DFT results

HSE06 hybrid DFT gives RuSe2 in C2/m a calculated energy band gap of 0.31 eV. Experimentally, RuSe2 (Pa-3) has a band gap of 0.9 eV.
HSE06 hybrid DFT predicts that Ba5Sr2Ta3O15 in I4 has a calculated energy band gap of 0.00 eV.
r2SCAN meta-GGA predicts that NbRhAl2 in P4/mmm has a bulk modulus of 178 GPa.
r2SCAN+U+rVV10 predicts that TlCuCoCl6 in P1 has an electron effective mass at 10° from [01−1] of 4.5 m₀, an electron effective mass at 11° from [1−1−1] of 8.1 m₀ and an electron effective mass in a direction tilted 6 degrees from the a axis of 12 m₀.
HSE06 hybrid DFT gives Rb4ZnSi2O7 in P-1 a calculated direct gap Eg^dir of 4.39 eV and a calculated Eg (with SOC) of 4.25 eV.
r2SCAN+rVV10 gives CaInSnBi in Pmmm a DOS at the Fermi level (SOC included) of 0.46 per eV per atom.
r2SCAN meta-GGA gives HfFeIrIn in F-43m a shortest Fe–In distance of 2.78 Å, a shortest Hf–Fe distance of 2.78 Å and a shortest Hf–Ir distance of 2.78 Å.
r2SCAN meta-GGA predicts that NbPtB in Cmcm has a shear modulus of 134 GPa, a Young's modulus E of 346 GPa, a lateral contraction ratio ν of 0.29, a ρ_calc of 13.1 g/cm³, a hydrostatic bulk modulus of 273 GPa and an elastic anisotropy index Aᵁ of 1.3.
r2SCAN meta-GGA gives Nb5Cr4Mn in P4/mmm a shortest Nb–Mn distance of 2.66 Å and a shortest Nb–Cr distance of 2.68 Å.
r2SCAN meta-GGA gives TiWSi in Pnma an unscreened intraband plasma energy of 3.34 eV, a smallest principal Drude plasma energy ħω_p of 2.92 eV, a ħω of the lowest plasmon of 21.12 eV, a total solar absorptance of an opaque surface of 44 %, a visible light transmittance of a 10 nm film of 19 % and a bandwidth of hyperbolic dispersion of 0.00 eV.
r2SCAN meta-GGA gives GaCrS3 in Pnma a bulk modulus divided by modulus of rigidity of 1.71, a longitudinal wave speed cL of 4.71 km/s, a sound velocity vT (shear mode) of 2.70 km/s, a mean acoustic wave velocity of 3.00 km/s, a Debye temperature (ΘD) of 324 K and a glass limit of κ_lat of 0.74 W/(m K).
r2SCAN+rVV10 predicts that Li2Ge3Br8 in C2/m has a me* along b of 0.35 m₀, an effective mass of electrons at an angle of 4° to the crystallographic c axis of 0.44 m₀ and an effective electron mass at 4° to the a* axis of 1.4 m₀.
HSE06 hybrid DFT predicts that K3Ho2TmSe6 in C2/m (remark: 4f levels left out) has a calculated direct gap Eg^dir of 3.31 eV.
r2SCAN+U predicts that BaWF7 in P21/c has a spin splitting between the valence band edges of 1.31 eV and an opposite-spin conduction band edge above the CBM of 0.48 eV.
r2SCAN meta-GGA predicts that Ba2MoO5 in P1 has a mh* (∥ a) of 2.6 m₀.
r2SCAN+U gives LiCd2MoF8 in Cmmm a calculated energy band gap of 2.84 eV.
r2SCAN meta-GGA gives Ba4PtAs in I4/mcm a d ln M/d ln V of 0.54 and a hydrostatic bulk modulus of 24.9 GPa.
r2SCAN meta-GGA gives SrIrGe3 in I4mm a calculated energy band gap of 0.00 eV.
r2SCAN shifted to the HSE06 gap predicts that ZnBe2Te3 in Cc has a 589 nm refractive index for polarization 17° off the c-axis of 2.82, a b-axis refractive index at 589 nm of 2.84 and a refractive index at 589 nm for light polarized at 36° to a of 2.84.
r2SCAN meta-GGA gives Rh5ZnAl4 in P4/mmm a shear modulus of 116 GPa, a Young's modulus E of 295 GPa, a lateral contraction ratio ν of 0.27, a ρ_calc of 8.65 g/cm³, a hydrostatic bulk modulus of 211 GPa and an elastic anisotropy index Aᵁ of 0.01.
r2SCAN meta-GGA gives BaLaZn2 in P4/mmm a plasma frequency of 4.04 eV, an rms Fermi velocity ⟨v_F²⟩^(1/2) of 5.58 ×10⁵ m/s, a ρ0 × λ of 17.5 ×10⁻¹⁶ Ω m², an ωp,min of 3.20 eV, a maximum Drude plasma frequency of 4.40 eV and a product of bulk resistivity and mean free path (ρ0λ) along the optimal axis of 15.0 ×10⁻¹⁶ Ω m².
r2SCAN+U+rVV10 gives Cs3MoBr7 in Cm a shortest Mo–Br distance of 2.54 Å and a shortest Cs–Br distance of 3.52 Å.
r2SCAN+rVV10 gives (N2H6)(HPO3F)2 in C2/c a formation energy of -1.44 eV per atom.
r2SCAN meta-GGA predicts that ReAl6 in Cmcm has an unscreened intraband plasma energy of 3.21 eV, a smallest principal Drude plasma energy ħω_p of 2.44 eV, a ħω of the lowest plasmon of 18.42 eV, a total solar absorptance of an opaque surface of 45 %, a visible light transmittance of a 10 nm film of 16 % and a bandwidth of hyperbolic dispersion of 0.00 eV.
r2SCAN meta-GGA gives Cu3AgAl2 in C2/c a ρ × λ (worst axis) of 17.1 ×10⁻¹⁶ Ω m².
r2SCAN meta-GGA gives Ni5PtZn6 in Cmmm a formation energy of -0.31 eV per atom.
r2SCAN meta-GGA predicts that CsK4GaO4 in Pbca has an E_above_hull of 0.0 meV atom⁻¹, an atomisation energy per atom of 3.44 eV per atom and a ρ_calc of 3.52 g/cm³.
r2SCAN meta-GGA gives Cu4InGa in F-43m a formation energy of 0.00 eV per atom.
r2SCAN meta-GGA predicts that ZrV4S8 in P63/mmc has a Zr-site Vzz of -10.3 ×10²¹ V/m², a quadrupole asymmetry parameter for zirconium of 0.03, a magnitude of the Zr quadrupole coupling constant of 44.0 MHz and a highest nuclear quadrupole resonance frequency of zirconium of 13.2 MHz.
r2SCAN+rVV10 gives Bi3InS6 in Cmc21 a calculated volume deformation potential of the minimum direct band gap of -1.28 eV and a hydrostatic bulk modulus of 56.4 GPa.
r2SCAN meta-GGA gives Hf4Ni3Pd in Pmm2 an interband contribution to ε2 at 0.5 eV of 61, an interband contribution to ε2 at 0.75 eV of 58, an interband contribution to ε2 at 1 eV of 47, an interband contribution to ε2 at 1.25 eV of 33, an interband contribution to ε2 at 1.5 eV of 27 and an interband contribution to ε2 at 2 eV of 18.
r2SCAN meta-GGA predicts that Ti2TaP in Cmcm has a formation energy of -0.85 eV per atom.